First-principles data

We ran B2GP-PLYP-D3(BJ)//ωB97X-D3(BJ) on the gas-phase dissociative electron attachment e⁻ + SnCp(OH) → Sn(OH) + Cp⁻ (remark: not checked against measurements) and found that its thermodynamic threshold energy at 0 K is 0.98 eV. When the gas-phase dissociative electron attachment e⁻ + SiF2(OSiMe3) → SiF2⁻ + OSiMe3 is calculated with PBE0-D3(BJ)//ωB97X-D3(BJ) (remark: not checked against measurements), the thermodynamic threshold energy at 0 K is 3.27 eV. When dissociative electron attachment to gas-phase SiCl2(NH2) producing SiCl2⁻ and NH2 is calculated with r2SCAN-D4//ωB97X-D3(BJ) (remark: not checked against measurements), the thermodynamic threshold energy at 0 K is 1.54 eV. When the gas-phase dissociative ionization e⁻ + C2F5I → CF3CFI + F⁺ + 2 e⁻ (parent molecule: pentafluoroiodoethane) is calculated with B2GP-PLYP-D3(BJ)//ωB97X-D3(BJ) (remark: this method's mean absolute error is over its lab check's limit), the thermodynamic threshold energy at 0 K is 22.13 eV. We ran ωB97M-V//ωB97X-D3(BJ) on the gas-phase dissociative ionization e⁻ + ZrCp2 → ZrCp⁺ + Cp + 2 e⁻ (remark: not checked against measurements) and found that its thermodynamic threshold energy at 0 K is 10.27 eV. We ran PBE0-D3(BJ)//ωB97X-D3(BJ) on the gas-phase dissociative ionization e⁻ + nOctSH → CH3CH2CH2CH2CH2CH2CH2CHSH⁺ + H + 2 e⁻ (parent molecule: 1-octanethiol) (remark: not checked against measurements) and found that its thermodynamic threshold energy at 0 K is 10.47 eV. When dissociative electron attachment to gas-phase CoHF yielding F⁻ and CoH is calculated with r2SCAN-D4//ωB97X-D3(BJ) (remark: not checked against measurements), the thermodynamic threshold energy at 0 K is 1.65 eV. When the gas-phase dissociative ionization e⁻ + StBu → tBu + S⁺ + 2 e⁻ (parent molecule: tert-butanethiyl radical) is calculated with CCSD(T)//ωB97X-D3(BJ) (remark: not checked against measurements), the thermodynamic threshold energy at 0 K is 13.19 eV. When the gas-phase dissociative electron attachment e⁻ + ZrCl3(OtBu) → ZrCl3⁻ + OtBu is calculated with PBE0-D3(BJ)//ωB97X-D3(BJ) (remark: not checked against measurements; a ground state's spin is unsure), the thermodynamic threshold energy at 0 K is 3.73 eV. We ran CCSD(T)//ωB97X-D3(BJ) on the gas-phase ion-pair formation e⁻ + RhFCl2 → RhCl2⁺ + F⁻ + e⁻ (remark: not checked against measurements; a ground state's spin is unsure) and found that its thermodynamic threshold energy at 0 K is 9.68 eV. When the gas-phase dissociative electron attachment e⁻ + W(O)Me → WO⁻ + CH3 is calculated with PBE0-D3(BJ)//ωB97X-D3(BJ) (remark: not checked against measurements), the thermodynamic threshold energy at 0 K is 1.87 eV. We ran r2SCAN-D4//ωB97X-D3(BJ) on the dissociative attachment process e + IrF(CO)3 → F + Ir(CO)3⁻ in the gas phase (remark: not checked against measurements) and found that its thermodynamic threshold energy at 0 K is 1.95 eV. We ran r2SCAN-D4//ωB97X-D3(BJ) on dissociative electron attachment to gas-phase HfCl3(NC4H8) yielding Cl⁻ and HfCl2(NC4H8) (ligand: pyrrolidino) (remark: not checked against measurements) and found that its thermodynamic threshold energy at 0 K is 1.73 eV. When the gas-phase dissociative ionization e⁻ + Mo(cod)(CO) → Mo(CO) + cod⁺ + 2 e⁻ (cod: 1,5-cyclooctadiene) is calculated with r2SCAN-D4//ωB97X-D3(BJ) (remark: not checked against measurements; the double hybrid and the other functionals disagree), the thermodynamic threshold energy at 0 K is 11.07 eV. We ran ωB97M-V//ωB97X-D3(BJ) on the gas-phase dissociative electron attachment e⁻ + i-C3F7CN → i-C3F7⁻ + CN (parent molecule: heptafluoroisobutyronitrile) (remark: not checked against measurements) and found that its thermodynamic threshold energy at 0 K is 2.33 eV. We ran B2GP-PLYP-D3(BJ)//ωB97X-D3(BJ) on the gas-phase dissociative ionization e⁻ + BH3(PH3) → BH3⁺ + PH3 + 2 e⁻ (remark: not checked against measurements) and found that its thermodynamic threshold energy at 0 K is 12.76 eV. We ran r2SCAN-D4//ωB97X-D3(BJ) on the gas-phase dissociative electron attachment e⁻ + SiCl2(NCO) → SiCl(NCO)⁻ + Cl (remark: not checked against measurements) and found that its thermodynamic threshold energy at 0 K is 1.81 eV. When the gas-phase dissociative ionization e⁻ + SiHF2I → SiHFI + F⁺ + 2 e⁻ is calculated with CCSD(T)//ωB97X-D3(BJ) (remark: not checked against measurements), the thermodynamic threshold energy at 0 K is 24.04 eV. When the gas-phase dissociative electron attachment e⁻ + Fe(CO)4(CNMe) → Fe(CO)3(CNMe)⁻ + CO (CNMe: methyl isocyanide) is calculated with PBE0-D3(BJ)//ωB97X-D3(BJ) (remark: not checked against measurements; the double hybrid and the other functionals disagree), the thermodynamic threshold energy at 0 K is -0.03 eV. We ran B2GP-PLYP-D3(BJ)//ωB97X-D3(BJ) on the electron-induced dipolar dissociation of gaseous FeF2(CO)3 into F⁻ and FeF(CO)3⁺ (remark: not checked against measurements) and found that its thermodynamic threshold energy at 0 K is 8.15 eV. When the gas-phase ion-pair formation e⁻ + Mo(NtBu)Br2 → Mo(NtBu)Br⁺ + Br⁻ + e⁻ is calculated with ωB97M-V//ωB97X-D3(BJ) (remark: not checked against measurements), the thermodynamic threshold energy at 0 K is 7.60 eV. When the gas-phase dissociative ionization e⁻ + hmds → (CH3)2SiNSi(CH3)3 + CH3⁺ + 2 e⁻ (parent molecule: bis(trimethylsilyl)aminyl radical) is calculated with B2GP-PLYP-D3(BJ)//ωB97X-D3(BJ) (remark: not checked against measurements), the thermodynamic threshold energy at 0 K is 11.24 eV. When the gas-phase ion-pair formation e⁻ + IrCl(OH) → Ir(OH)⁺ + Cl⁻ + e⁻ is calculated with ωB97M-V//ωB97X-D3(BJ) (remark: not checked against measurements), the thermodynamic threshold energy at 0 K is 9.14 eV. We ran B2GP-PLYP-D3(BJ)//ωB97X-D3(BJ) on the gas-phase dissociative ionization e⁻ + WCl5(OEt) → WCl4(OEt)⁺ + Cl + 2 e⁻ (remark: not checked against measurements) and found that its thermodynamic threshold energy at 0 K is 10.20 eV.